DFT results

When boron on a lattice site adjacent to the silicon self-interstitial in Si (charge 0, spin 1/2, about Cs symmetry, nucleus: Si with 1 B at 1.98 Å and 3 Si at 2.36 to 2.53 Å, part of the defect, 1.98 Å from the atom with the most spin) is calculated with PBEsol on HSE06 geometries (remark: this charge is never the stable one; the isotropic part lacks core polarization), the ²⁹Si isotropic hf coupling (Axx + Ayy + Azz)/3 is -22.0 MHz and the anisotropic part b of the silicon-29 hyperfine interaction (where A∥ = a + 2b) is -7.64 MHz.